Mn3Fe3(PO4)4 (space group P21)
functional: r2SCAN+U
formation energy: -2.28 eV/atom

pyrochlore mercury pyroantimonate
functional: r²SCAN
electrons per atom (filled shells, Hg 5d): 9.9
band centre from the valence band top (filled shells, Hg 5d): -4.53 eV
electrons per atom (filled shells, Sb 5s): 0.6
band centre from the valence band top (filled shells, Sb 5s): -8.85 eV
electrons per atom (filled shells, Sb 5p): 1.1
band centre from the valence band top (filled shells, Sb 5p): -5.30 eV

TaVB3 (space group Cmcm, no. 63)
functional: r²SCAN
nearest neighbours (B–B): 1.77 Å
nearest neighbours (V–B): 2.23 Å
nearest neighbours (Ta–B): 2.39 Å

K3La3HfTe8 (space group R-3m, no. 166)
functional: r2SCAN+rVV10
quadrupole coupling size (La): 17.0 MHz
highest NQR line (La): 3.64 MHz
field gradient Vzz (Hf): -1.99 ×10²¹ V/m²
field gradient's asymmetry (Hf): 0.00
quadrupole coupling size (Hf): 162 MHz
highest NQR line (Hf): 34.7 MHz

Bi2CdTcO6 (space group R3, no. 146)
functional: HSE
calculated band gap: 2.54 eV

MgInGaO4 (space group Imma)
functional: r²SCAN
electron mass (along a): 0.27 m_e
electron mass (along c): 0.27 m_e
electron mass (along b): 0.28 m_e

La10Ge3Se7 (space group C2/m)
functional: r2SCAN+rVV10
resistivity times mean free path along worst axis: 29.5 ×10⁻¹⁶ Ω m²

Y4RuAg3 (space group P4/mmm, no. 123)
functional: r²SCAN
interband ε2 (3 eV): 7.5
interband ε2 (5 eV): 7.0

YCrSeO6 (space group P-31c, no. 163)
functional: r2SCAN+U
gap slope with pressure: 12.8 meV/GPa
calculated gap slope with log volume: -2.13 eV
calculated least direct gap slope with log volume: -2.21 eV
log moment slope with log volume: 0.12
hydrostatic bulk modulus: 167 GPa

L12-ordered Pt3Cu
functional: r²SCAN
volume: 14.4 Å³/atom

NpO2(SO4) (space group P2_1/c, no. 14)
functional: r2SCAN+U
formation energy: -2.23 eV/atom

TaMn8Ru3 (space group P3m1), 99Ru Mössbauer spectrum
functional: r²SCAN
mean isomer shift against Ru metal: -0.20 mm/s